V_Sb× (site 5 of 6) in In₇AsSb₆ (R3m, no. 160) (42-atom simulation cell) was studied in r2SCAN+D3(BJ), where its near-Fermi-level density of states (DOS, window half-width ≈ 0.4 eV) equals 0.121 states/eV per atom. AuCo₂Zr₂ (P4/mbm, no. 127) was studied in HSE06, where its near-Fermi-level density of states (DOS, window half-width ≈ 0.4 eV) equals 0.639 states/eV per atom.